Calculated properties

gaseous La(OH)(OEt)2, name: diethoxo(hydroxo)lanthanum / binary-encounter-Bethe (BEB) theory on Hartree-Fock orbitals with an ωB97M-V threshold (remark: not checked against measurements) / electron-impact ionization rate coefficient (Maxwellian electrons, kT = 2 eV): 6.1e-16 m³/s / electron-impact ionization rate coefficient (Maxwellian electrons, kT = 3 eV): 4.5e-15 m³/s / electron-impact ionization rate coefficient (Maxwellian electrons, kT = 5 eV): 2.8e-14 m³/s / electron-impact ionization rate coefficient (Maxwellian electrons, kT = 10 eV): 1.4e-13 m³/s
gaseous MoCl2(NH2), name: amidodichloromolybdenum / binary-encounter-Bethe (BEB) theory on G0W0 levels//ωB97X-D3(BJ) (remark: not checked against measurements) / electron-impact ionization rate coefficient (Maxwellian electrons, kT = 2 eV): 5e-16 m³/s / electron-impact ionization rate coefficient (Maxwellian electrons, kT = 3 eV): 3.9e-15 m³/s / electron-impact ionization rate coefficient (Maxwellian electrons, kT = 5 eV): 2.4e-14 m³/s / electron-impact ionization rate coefficient (Maxwellian electrons, kT = 10 eV): 1.2e-13 m³/s
gaseous Sc(OH)(OEt)2, name: diethoxo(hydroxo)scandium / binary-encounter-Bethe (BEB) theory on Hartree-Fock orbitals with an ωB97M-V threshold (remark: not checked against measurements) / electron-impact ionization rate coefficient (Maxwellian electrons, kT = 2 eV): 2.9e-16 m³/s / electron-impact ionization rate coefficient (Maxwellian electrons, kT = 3 eV): 2.7e-15 m³/s / electron-impact ionization rate coefficient (Maxwellian electrons, kT = 5 eV): 2e-14 m³/s / electron-impact ionization rate coefficient (Maxwellian electrons, kT = 10 eV): 1.1e-13 m³/s
gaseous C2H2, name: acetylene / binary-encounter-Bethe (BEB) theory on G0W0 levels//ωB97X-D3(BJ) (remark: not checked against measurements) / electron-impact ionization rate coefficient (Maxwellian electrons, kT = 2 eV): 9.5e-17 m³/s / electron-impact ionization rate coefficient (Maxwellian electrons, kT = 3 eV): 8.6e-16 m³/s / electron-impact ionization rate coefficient (Maxwellian electrons, kT = 5 eV): 5.9e-15 m³/s / electron-impact ionization rate coefficient (Maxwellian electrons, kT = 10 eV): 3.1e-14 m³/s
gaseous IrF3(NH2), name: amidotrifluoroiridium / binary-encounter-Bethe (BEB) theory on G0W0 levels//ωB97X-D3(BJ) (remark: not checked against measurements) / electron-impact ionization rate coefficient (Maxwellian electrons, kT = 2 eV): 1.2e-16 m³/s / electron-impact ionization rate coefficient (Maxwellian electrons, kT = 3 eV): 1.3e-15 m³/s / electron-impact ionization rate coefficient (Maxwellian electrons, kT = 5 eV): 1e-14 m³/s / electron-impact ionization rate coefficient (Maxwellian electrons, kT = 10 eV): 6.3e-14 m³/s
gaseous PMe2(NHMe), name: dimethyl(methylamino)phosphine / binary-encounter-Bethe (BEB) theory on G0W0 levels//ωB97X-D3(BJ) (remark: not checked against measurements) / electron-impact ionization rate coefficient (Maxwellian electrons, kT = 2 eV): 6.1e-16 m³/s / electron-impact ionization rate coefficient (Maxwellian electrons, kT = 3 eV): 4.2e-15 m³/s / electron-impact ionization rate coefficient (Maxwellian electrons, kT = 5 eV): 2.4e-14 m³/s / electron-impact ionization rate coefficient (Maxwellian electrons, kT = 10 eV): 1.2e-13 m³/s
gaseous Hf(iPr)Cl3, name: trichloro(isopropyl)hafnium / binary-encounter-Bethe (BEB) theory on G0W0 levels//ωB97X-D3(BJ) (remark: not checked against measurements) / electron-impact ionization rate coefficient (Maxwellian electrons, kT = 2 eV): 4.4e-16 m³/s / electron-impact ionization rate coefficient (Maxwellian electrons, kT = 3 eV): 4.2e-15 m³/s / electron-impact ionization rate coefficient (Maxwellian electrons, kT = 5 eV): 3e-14 m³/s / electron-impact ionization rate coefficient (Maxwellian electrons, kT = 10 eV): 1.6e-13 m³/s
gaseous NbF5(AsH3), name: (arsine)pentafluoroniobium / binary-encounter-Bethe (BEB) theory on G0W0 levels//ωB97X-D3(BJ) (remark: not checked against measurements) / electron-impact ionization rate coefficient (Maxwellian electrons, kT = 2 eV): 8.4e-17 m³/s / electron-impact ionization rate coefficient (Maxwellian electrons, kT = 3 eV): 1.1e-15 m³/s / electron-impact ionization rate coefficient (Maxwellian electrons, kT = 5 eV): 1e-14 m³/s / electron-impact ionization rate coefficient (Maxwellian electrons, kT = 10 eV): 7.2e-14 m³/s
gaseous SiF3(OMe), name: trifluoro(methoxy)silane / binary-encounter-Bethe (BEB) theory on G0W0 levels//ωB97X-D3(BJ) (remark: not checked against measurements) / electron-impact ionization rate coefficient (Maxwellian electrons, kT = 2 eV): 4e-17 m³/s / electron-impact ionization rate coefficient (Maxwellian electrons, kT = 3 eV): 5.6e-16 m³/s / electron-impact ionization rate coefficient (Maxwellian electrons, kT = 5 eV): 5.8e-15 m³/s / electron-impact ionization rate coefficient (Maxwellian electrons, kT = 10 eV): 4.4e-14 m³/s
gaseous TeOF, name: fluorooxotellurium / binary-encounter-Bethe (BEB) theory on G0W0 levels//ωB97X-D3(BJ) (remark: not checked against measurements) / electron-impact ionization rate coefficient (Maxwellian electrons, kT = 2 eV): 1.5e-16 m³/s / electron-impact ionization rate coefficient (Maxwellian electrons, kT = 3 eV): 1.3e-15 m³/s / electron-impact ionization rate coefficient (Maxwellian electrons, kT = 5 eV): 8.5e-15 m³/s / electron-impact ionization rate coefficient (Maxwellian electrons, kT = 10 eV): 4.6e-14 m³/s
gaseous PtCpMe3, name: (cyclopentadienyl)trimethylplatinum / binary-encounter-Bethe (BEB) theory on G0W0 levels//ωB97X-D3(BJ) (remark: not checked against measurements) / electron-impact ionization rate coefficient (Maxwellian electrons, kT = 2 eV): 1.3e-15 m³/s / electron-impact ionization rate coefficient (Maxwellian electrons, kT = 3 eV): 8.5e-15 m³/s / electron-impact ionization rate coefficient (Maxwellian electrons, kT = 5 eV): 4.8e-14 m³/s / electron-impact ionization rate coefficient (Maxwellian electrons, kT = 10 eV): 2.3e-13 m³/s
gaseous ReO3Br, name: bromotrioxorhenium / binary-encounter-Bethe (BEB) theory on G0W0 levels//ωB97X-D3(BJ) (remark: not checked against measurements) / electron-impact ionization rate coefficient (Maxwellian electrons, kT = 2 eV): 1.3e-16 m³/s / electron-impact ionization rate coefficient (Maxwellian electrons, kT = 3 eV): 1.5e-15 m³/s / electron-impact ionization rate coefficient (Maxwellian electrons, kT = 5 eV): 1.2e-14 m³/s / electron-impact ionization rate coefficient (Maxwellian electrons, kT = 10 eV): 7.3e-14 m³/s
gaseous ZrF2Cl2, name: dichlorodifluorozirconium / binary-encounter-Bethe (BEB) theory on G0W0 levels//ωB97X-D3(BJ) (remark: not checked against measurements) / electron-impact ionization rate coefficient (Maxwellian electrons, kT = 2 eV): 1.3e-16 m³/s / electron-impact ionization rate coefficient (Maxwellian electrons, kT = 3 eV): 1.5e-15 m³/s / electron-impact ionization rate coefficient (Maxwellian electrons, kT = 5 eV): 1.2e-14 m³/s / electron-impact ionization rate coefficient (Maxwellian electrons, kT = 10 eV): 7.5e-14 m³/s
gaseous SnMe3(CH2Ph), name: (benzyl)trimethyltin / binary-encounter-Bethe (BEB) theory on G0W0 levels//ωB97X-D3(BJ) (remark: not checked against measurements) / electron-impact ionization rate coefficient (Maxwellian electrons, kT = 2 eV): 1.2e-15 m³/s / electron-impact ionization rate coefficient (Maxwellian electrons, kT = 3 eV): 8.1e-15 m³/s / electron-impact ionization rate coefficient (Maxwellian electrons, kT = 5 eV): 4.8e-14 m³/s / electron-impact ionization rate coefficient (Maxwellian electrons, kT = 10 eV): 2.4e-13 m³/s
gaseous GaMe2(OEt), name: ethoxodimethylgallium / binary-encounter-Bethe (BEB) theory on G0W0 levels//ωB97X-D3(BJ) (remark: not checked against measurements) / electron-impact ionization rate coefficient (Maxwellian electrons, kT = 2 eV): 3.4e-16 m³/s / electron-impact ionization rate coefficient (Maxwellian electrons, kT = 3 eV): 3e-15 m³/s / electron-impact ionization rate coefficient (Maxwellian electrons, kT = 5 eV): 2.1e-14 m³/s / electron-impact ionization rate coefficient (Maxwellian electrons, kT = 10 eV): 1.1e-13 m³/s
gaseous Sn(vinyl)2, name: divinyltin / binary-encounter-Bethe (BEB) theory on G0W0 levels//ωB97X-D3(BJ) (remark: not checked against measurements) / electron-impact ionization rate coefficient (Maxwellian electrons, kT = 2 eV): 8.8e-16 m³/s / electron-impact ionization rate coefficient (Maxwellian electrons, kT = 3 eV): 5.6e-15 m³/s / electron-impact ionization rate coefficient (Maxwellian electrons, kT = 5 eV): 2.9e-14 m³/s / electron-impact ionization rate coefficient (Maxwellian electrons, kT = 10 eV): 1.3e-13 m³/s
gaseous BFBr, name: bromofluoroboron / binary-encounter-Bethe (BEB) theory on G0W0 levels//ωB97X-D3(BJ) (remark: not checked against measurements) / electron-impact ionization rate coefficient (Maxwellian electrons, kT = 2 eV): 1.7e-16 m³/s / electron-impact ionization rate coefficient (Maxwellian electrons, kT = 3 eV): 1.4e-15 m³/s / electron-impact ionization rate coefficient (Maxwellian electrons, kT = 5 eV): 9.3e-15 m³/s / electron-impact ionization rate coefficient (Maxwellian electrons, kT = 10 eV): 4.8e-14 m³/s
gaseous Sn(OH)(dmamp), name: (1-dimethylamino-2-methyl-2-propoxo)(hydroxo)tin / binary-encounter-Bethe (BEB) theory on G0W0 levels//ωB97X-D3(BJ) (remark: not checked against measurements) / electron-impact ionization rate coefficient (Maxwellian electrons, kT = 2 eV): 8.5e-16 m³/s / electron-impact ionization rate coefficient (Maxwellian electrons, kT = 3 eV): 6.2e-15 m³/s / electron-impact ionization rate coefficient (Maxwellian electrons, kT = 5 eV): 3.8e-14 m³/s / electron-impact ionization rate coefficient (Maxwellian electrons, kT = 10 eV): 1.9e-13 m³/s
gaseous MnCl(CO)4, name: tetracarbonylchloromanganese / binary-encounter-Bethe (BEB) theory on G0W0 levels//ωB97X-D3(BJ) (remark: not checked against measurements) / electron-impact ionization rate coefficient (Maxwellian electrons, kT = 2 eV): 4.2e-16 m³/s / electron-impact ionization rate coefficient (Maxwellian electrons, kT = 3 eV): 3.2e-15 m³/s / electron-impact ionization rate coefficient (Maxwellian electrons, kT = 5 eV): 2.1e-14 m³/s / electron-impact ionization rate coefficient (Maxwellian electrons, kT = 10 eV): 1.1e-13 m³/s
gaseous OF, name: oxygen monofluoride / binary-encounter-Bethe (BEB) theory on G0W0 levels//ωB97X-D3(BJ) (remark: not checked against measurements) / electron-impact ionization rate coefficient (Maxwellian electrons, kT = 2 eV): 9.7e-18 m³/s / electron-impact ionization rate coefficient (Maxwellian electrons, kT = 3 eV): 1.4e-16 m³/s / electron-impact ionization rate coefficient (Maxwellian electrons, kT = 5 eV): 1.4e-15 m³/s / electron-impact ionization rate coefficient (Maxwellian electrons, kT = 10 eV): 1.1e-14 m³/s
gaseous Co2(CO)8, name: dicobalt octacarbonyl / binary-encounter-Bethe (BEB) theory on G0W0 levels//ωB97X-D3(BJ) (remark: not checked against measurements) / electron-impact ionization rate coefficient (Maxwellian electrons, kT = 2 eV): 8.2e-16 m³/s / electron-impact ionization rate coefficient (Maxwellian electrons, kT = 3 eV): 5.3e-15 m³/s / electron-impact ionization rate coefficient (Maxwellian electrons, kT = 5 eV): 3.2e-14 m³/s / electron-impact ionization rate coefficient (Maxwellian electrons, kT = 10 eV): 1.7e-13 m³/s
gaseous CFBr, name: bromofluoromethylene / binary-encounter-Bethe (BEB) theory on G0W0 levels//ωB97X-D3(BJ) (remark: not checked against measurements) / electron-impact ionization rate coefficient (Maxwellian electrons, kT = 2 eV): 1.4e-16 m³/s / electron-impact ionization rate coefficient (Maxwellian electrons, kT = 3 eV): 1.3e-15 m³/s / electron-impact ionization rate coefficient (Maxwellian electrons, kT = 5 eV): 8.8e-15 m³/s / electron-impact ionization rate coefficient (Maxwellian electrons, kT = 10 eV): 4.6e-14 m³/s
gaseous CCl2Br2, name: dibromodichloromethane / binary-encounter-Bethe (BEB) theory on G0W0 levels//ωB97X-D3(BJ) (remark: not checked against measurements) / electron-impact ionization rate coefficient (Maxwellian electrons, kT = 2 eV): 3.9e-16 m³/s / electron-impact ionization rate coefficient (Maxwellian electrons, kT = 3 eV): 3.6e-15 m³/s / electron-impact ionization rate coefficient (Maxwellian electrons, kT = 5 eV): 2.4e-14 m³/s / electron-impact ionization rate coefficient (Maxwellian electrons, kT = 10 eV): 1.2e-13 m³/s
gaseous VO2F, name: fluorodioxovanadium / binary-encounter-Bethe (BEB) theory on G0W0 levels//ωB97X-D3(BJ) (remark: not checked against measurements) / electron-impact ionization rate coefficient (Maxwellian electrons, kT = 2 eV): 5.5e-17 m³/s / electron-impact ionization rate coefficient (Maxwellian electrons, kT = 3 eV): 6.8e-16 m³/s / electron-impact ionization rate coefficient (Maxwellian electrons, kT = 5 eV): 6e-15 m³/s / electron-impact ionization rate coefficient (Maxwellian electrons, kT = 10 eV): 3.9e-14 m³/s